DFT results

PBEsol (partly with r2SCAN force constants) + T-matrix run on zincblende SiC, Ta substituting for Si (TaSi), charge +1 (remark: not checked against measurements; the defect's scattering is probably a little low; a weak resonance can come from the cell's size; from a small supercell, whose images affect the defect strongly) finished: resonant frequency of phonon–defect scattering = 3.7 THz